First-principles data

formula, system, theory, remark, "E_seg at the most favorable segregation site, relative to a substitutional site in bulk Ir (negative if bound) [eV]"
Cl at the coincidence interface of Ir(111) with Ti-terminated TiN(111), "one solute atom per 1.02 nm², matched at 16:13 surface cells, rotated by 13.9°, TiN strained by 0.8% and 0.8%", r²SCAN, "not checked against measurements; an idealized interface, with no sites tried inside the TiN", -1.63
F at the Σ3 (112)[1-10] symmetric tilt grain boundary in fcc Ir, one solute atom per 0.72 nm², r²SCAN, this method missed its lab check, -1.45